Task: estimate the scalar-relativistic r²SCAN result for an isolated pair of neutral Se and Cd atoms (lowest electronic state found, positive if the Cd end is positive).
Answer: permanent dipole moment (PDM) at R = 1.3 Å 1.62 D, permanent dipole moment (PDM) at R = 1.4 Å 2.12 D, permanent dipole moment (PDM) at R = 1.5 Å 2.60 D, permanent dipole moment (PDM) at R = 1.6 Å 3.07 D, permanent dipole moment (PDM) at R = 1.8 Å 3.93 D and permanent dipole moment (PDM) at R = 2 Å 4.67 D

Task: estimate the ωB97M-V/SMD//B3LYP-D4 with 12 explicit outer waters result for the solution equilibrium [Bi(H2O)8]^3+ + C2H7NO <=> [Bi(C2H8NO)(OH)(H2O)5]^3+ + 2 H2O with water as the solvent (ligand, in any protonation state: ethanolamine) (remark: this method missed its lab check; the method's mean absolute error on like measurements is 1.8 log units).
Answer: log₁₀ K_bind (25 °C) 5.1 and standard molar Gibbs energy of reaction at 25 °C -29.2 kJ mol⁻¹

Task: estimate the rev-vdW-DF2 result for cleavage of bromine from surface-bound SiHBr3, with SiHBr2 and Br both staying adsorbed, on tetragonal WSi2(112) terminated by silicon.
Answer: d_TS(Si-Br), breaking bond 2.37 angstrom, imaginary frequency of the transition state (magnitude, rigid slab) 124 cm^-1, net charge on the adsorbate at the saddle point (Bader partitioning) -0.18 e and ZPE(TS) − ZPE(reactant state) -0.05 eV

Task: estimate the RPBE//rev-vdW-DF2 result for an overlayer of CHC on Si-terminated C49-TiSi2(021) (a < c < b setting) (supercell area of 1.36 nm²) (remark: not checked against measurements; the surface itself rearranges).
Answer: integral formation energy per adsorbate at 5.2 nm⁻², CH4(g)/H2(g) references 3.38 eV, integral formation energy per adsorbate at 7.4 nm⁻², CH4(g)/H2(g) references 3.59 eV, integral formation energy per adsorbate at 8.1 nm⁻², CH4(g)/H2(g) references 3.67 eV, integral formation energy per adsorbate at 8.8 nm⁻², CH4(g)/H2(g) references 3.72 eV, integral formation energy per adsorbate at 11.1 nm⁻², CH4(g)/H2(g) references 3.85 eV and integral formation energy per adsorbate at 14.7 nm⁻², CH4(g)/H2(g) references 4.28 eV

Q: What does transition-state theory on ωB97M-V//r²SCAN+rVV10 give for the reaction Mo(CO)6 → MoC6O6(CH3)* (in which the surface's Si-C bond parts, with what it took from the surface in brackets) on amorphous SiO2 with 4.1 Si-CH3 per nm² (1.45 nm² cell, gas at 10 Pa) (remark: r2SCAN+rVV10 missed its lab check on sticking probabilities; may include the release of crowding strain; one patch of a glass that a learned potential made; the slab may have a lower form; with estimated vibrations)?
A: The log10(r_net / s⁻¹) per site at 150 °C, competing reactions neglected is -39.3, the log10(r_net / s⁻¹) per site at 250 °C, competing reactions neglected is -31.6, the log10(r_net / s⁻¹) per site at 350 °C, competing reactions neglected is -26.4 and the log10(r_net / s⁻¹) per site at 450 °C, competing reactions neglected is -22.6.

Q: What does r2SCAN give for chemically disordered fcc Cu0.917Si0.083?
A: The average net Bader charge of Cu is -0.01 e and the average net Bader charge of Si is 0.09 e.

Q: What does PBEsol ΔSCF on r²SCAN+rVV10 geometries give for an O atom (in OH; bonded to H, and to 2 Ir of the surface; donating an H bond to O) of reacted H2O2 (split into 2 × OH (on Ir)) on Ir(111), with a quarter layer of O in fcc hollows (2×2) (coverage 0.98 per nm²) (remark: other products may be lower)?
A: The binding energy E_b of the oxygen 1s level with respect to the Fermi energy after calibration to one experimental line is 530.36 eV.

Q: What does ωB97X-D3(BJ) give for gaseous GeMe2I2 (name: diiododimethylgermane)?
A: The zero-point energy correction is 2.063 eV.

Q: What does r2SCAN give for an O vacancy (charge +1; the missing O was bonded to 3 In and 1 Zn; nearest metals Zn at 1.9 Å, In at 2.1 Å, In at 2.4 Å, In at 2.7 Å and Zn at 3.6 Å) in amorphous In-Ga-Zn oxide (In:Ga:Zn = 1:1:2) (remark: not checked against measurements; a learned potential made the glass; it may ionize in a larger cell; this form is never the stable one in HSE06)?
A: The rms width of the whole ESR spectrum from In, Ga and H hyperfine coupling is 364.0 mT, the root-mean-square width of the entire electron spin resonance spectrum arising from indium, gallium and hydrogen hyperfine interactions (neglecting the nucleus that broadens it most) is 36.1 mT and the participation ratio P of the spin distribution (~160-atom cell, whole cell = 1) is 0.063.

Task: estimate the r2SCAN result for an O atom (bonded to 2 In and 2 Zn; 3.04 Å from the defect) at an O vacancy (charge 0; the missing O was bonded to 4 Zn; nearest metals Zn at 1.6 Å, Zn at 1.7 Å, Zn at 1.8 Å, Zn at 1.9 Å and Zn at 2.7 Å) in non-crystalline In–Ga–Zn oxide with [In]:[Ga]:[Zn] = 1:3:6 (remark: not checked against measurements; a learned potential made the glass; with the core hole its sign may differ).
Answer: O 1s binding energy shift in the initial-state approximation, relative to the O mean in the pristine film 0.06 eV and initial-state ΔBE(O 1s) vs. the same atom without the defect 0.07 eV

Task: estimate the rev-vdW-DF2 result for the reaction Al(acac)(CH3)* → Al(acac)* + CH3* on Al/Co-terminated CoAl(110) (acac: acetylacetonate) (remark: this method puts whole depositions too far uphill; the program warned about an electronic state).
Answer: Δ_rE for separately adsorbed species 0.13 eV

Task: estimate the r²SCAN+rVV10 result for a free-standing (01-11) film of 6 cation layers cut from hexagonal (P-3m1) La2O3 (5 HF adsorbed per side per 55 Å², (2×1) surface unit cell, indices of the 3.9 × 3.9 × 6.1 Å bulk cell) (remark: not checked against measurements; sensitive to the arrangement of H).
Answer: absolute vacuum-level difference between the two surfaces 0.00 eV and ionization energy shift with respect to the bare film (referenced to the bulk band edge, average of both faces) 0.75 eV

Task: estimate the rev-vdW-DF2 result for an ordered monolayer of the sulfonic acid C18H38O3S (R-SO3H → RSO3* + H*, R = octadecyl, H* on a surface anion) on bare monoclinic HfO2(001) (3.79 molecules per nm², 1 per cell) (remark: this kind of calculation missed its lab check; such tilts were far too large).
Answer: tail tilt angle θ from the surface normal 49 °

Q: What does r2SCAN give for wurtzite-structure AlN containing 8.33 at.% strontium and 8.33 at.% silicon relative to total cations (unstressed, disorder represented by a single Al40Sr4Si4N48 quasirandom cell) (remark: not checked against measurements)?
A: The unit-cell edge length a is 3.159 angstrom and the c-axis lattice constant is 5.083 angstrom.

Q: What does HSE06 give for V_O near the a-Al2O3/a-InGa3Zn2O8 interface (a-InGa3Zn2O8 side, 5.0 Å from interface 2, local coordination 2 Ga + 2 Zn) (remark: one site in one model; shallow levels aren't counted; a lower structure may be missing)?
A: The charge state stable throughout the band gap of amorphous InGa3Zn2O8 is 2 e.

Task: estimate the ωB97M-V//ωB97X-D3(BJ) result for gaseous RuI2 (name: ruthenium diiodide) (remark: a ground state's spin is unsure).
Answer: change in cation energy upon geometry optimization from the neutral structure -0.23 eV

Task: estimate the CCSD(T)//PBE0-D3(BJ) result for the gas-phase reaction SiMeF3 → SiF3 + Me.
Answer: bond dissociation enthalpy (BDE) at 298 K 426.6 kJ mol⁻¹

Task: estimate the scalar-relativistic MP2 result for an isolated pair of neutral Ar and Cd atoms (lowest electronic state found, spin-unrestricted) (remark: unlike r2SCAN's).
Answer: net unpaired electron count at an internuclear distance of 0.4 Å 2 and net unpaired electron count at an internuclear distance of 0.6 Å 0.00

Q: What does ωB97M-V/SMD//B3LYP-D4 with 12 explicit outer waters give for the aqueous half-reaction [Ti(OH)(H2O)5]³⁺ + e⁻ ⇌ [Ti(OH)(H2O)5]²⁺ (remark: the method's mean absolute error on like measurements is 0.19 V)?
A: The standard reduction potential vs. SHE is 0.47 V.

Q: What does ωB97X-D3(BJ) give for gaseous SiMeI3⁺ (doublet, rearranged, cation of: triiodo(methyl)silane)?
A: The net atomic charge of silicon in the Hirshfeld scheme is 0.29 e, the least positive Hirshfeld charge at a single I center is 0.12 e, the maximum I partial atomic charge (Hirshfeld) is 0.27 e, the Hirshfeld spin population on the Si atom is 0.01, the minimum Hirshfeld spin population on any I atom is 0.00 and the maximum Hirshfeld N_α − N_β on one I atom is 0.50.

Q: What does r2SCAN give for a Zn atom (neighbours O at 1.89, 1.89 and 1.92 Å; H at 1.77 Å; nearest metal Zn at 2.79 Å; 1.77 Å from the defect) at interstitial H (charge 0; as H on metal; nearest metals Zn at 1.8 Å, Zn at 1.8 Å, Zn at 1.8 Å, In at 2.9 Å and Zn at 3.3 Å) in amorphous In-Ga-Zn oxide (In:Ga:Zn = 5:1:6) (remark: a learned potential made the glass; the structure isn't a minimum in HSE06; this form is never the stable one in HSE06)?
A: The s-projected atomic spin population (PAW sphere) is -0.005 electrons, the p contribution to the atom's net spin in its projector augmented-wave (PAW) sphere is 0.011 electrons and the local d spin magnetization in the PAW sphere is 0.044 electrons.

Q: What does r²SCAN on r²SCAN+rVV10 geometries give for a polar o-phase (Pca21) ZrO2 (111) film with 2 layers of metal ions and vacuum on both sides (polar c axis, in-plane lattice parameters relaxed, as-cut surface areas, clean surfaces, faces labeled by the as-cut polarization) (remark: not checked against measurements)?
A: The E(parent bulk) − E(monoclinic P21/c bulk) is 50.0 meV per cation.

Q: What does rev-vdW-DF2 give for the Al(N(CH3)2)2(Me-amd) adsorbate on the (Al,Sc)-terminated Al3Sc(111) slab (Me-amd: N,N'-dimethylacetamidinate)?
A: The r(Al–C) within the adsorbate is 2.39 angstrom and the C-C bond length of the adsorbed species is 1.50 angstrom.

Task: estimate the binary-encounter-Bethe (BEB) theory on Hartree-Fock orbitals with an ωB97M-V threshold result for gaseous YCl2(NCO) (name: dichloro(isocyanato)yttrium) (remark: not checked against measurements; Hartree-Fock's electronic state may differ from DFT's).
Answer: total electron ionization cross section at 12 eV 0.0919 Å², total electron ionization cross section at 15 eV 1.62 Å², total electron ionization cross section at 20 eV 4.74 Å², total electron ionization cross section at 30 eV 9.08 Å², total electron ionization cross section at 50 eV 12.8 Å² and total electron ionization cross section at 70 eV 13.7 Å²